Within DFT (r2SCAN), orthorhombic ordered Sn0.125Ge0.875 (Pmm2) is found to have a cell volume per atom of 24.3 Å³/atom.
Within PET-MAD-S 1.6 (machine-learned potential), monoclinic Zr4HfC2N3 (Cm) (under biaxial strain of -2.4% in the (001) plane, other dimensions fixed) is found to have a total energy per atom referenced to zero strain of 25.02 meV atom⁻¹ and a mean in-plane normal stress in the tension-positive convention of -14.27 GPa.